DFT results

Ca4Ag3AuPb8 (I-42m, #121) by HISS (remark: doubtful: it includes the strain energy of another functional's geometry) -> ΔE_mix vs. P4/nmm CaAgPb2 and P4/nmm CaAuPb2 -1.855 meV/atom